{"compound": "InMnGaF6", "space_group": "P312", "system": "-1.5% biaxial strain in the (0001) plane", "method": "r2SCAN+rVV10", "average volume per atom [Å³/atom]": 16.0}
{"compound": "D022 VPt3", "system": "+1.5% uniaxial strain along [110]", "method": "r²SCAN", "calculated band-gap energy [eV]": 0.00}
{"compound": "LuScAu2O6", "space_group": "P2/m", "system": "+1.5% biaxial strain in the (100) plane", "method": "r²SCAN", "longest center-to-vertex distance in the O coordination polyhedron [Å]": 2.152, "strain perpendicular to the (100) plane [%]": -0.777}
{"compound": "Mg2Pd3Sb", "space_group": "P-3m1", "system": "+2.4% biaxial strain in the (0001) plane", "method": "r²SCAN", "density of states within about 0.2 eV of the Fermi energy [states/eV per atom]": 0.334, "average of the two in-plane principal stresses (tension taken as positive) [GPa]": 4.638}